Calculated properties

| Crystal | Case | Functional | Remark | Result |
|---|---|---|---|---|
| α-Al₂O₃ | defect pair of a Hf substitutional on Al and a Hf substitutional on Al, charge -1, spin 1/2, about Ci symmetry, nucleus: O with 3 Al at 1.83 to 1.97 Å and 1 Hf at 2.07 Å, 2.07 Å from the atom with the most spin, mean of 2 alike | PBEsol on HSE06 geometries | - | isotropic hyperfine interaction with the oxygen-17 nucleus 0.11 MHz; ¹⁷O dipolar hyperfine coupling T (A∥ = a_iso + 2T) -3.21 MHz; oxygen-17 quadrupole coupling constant (QCC) 2.53 MHz; N↑ − N↓ in the atom's Voronoi cell 0.041 electrons |
| antiferrodistortive SrTiO₃ | Ag substitutional on Ti, charge 0, spin 1/2, about C1 symmetry, nucleus: O with 1 Ti at 1.96 Å, 1 Ag at 1.99 Å and 3 Sr at 2.62 to 2.82 Å, 1.99 Å from the atom with the most spin | DFT-HSE06 | this charge is never the stable one; some of the distortion may be the host's own | isotropic hyperfine interaction with the oxygen-17 nucleus -15.0 MHz; ¹⁷O dipolar hyperfine coupling T (A∥ = a_iso + 2T) -5.98 MHz; oxygen-17 quadrupole coupling constant (QCC) -7.95 MHz; quadrupolar asymmetry parameter ηQ 0.02; N↑ − N↓ in the atom's Voronoi cell 0.032 electrons; integrated s spin density inside the atomic PAW sphere 0.002 electrons |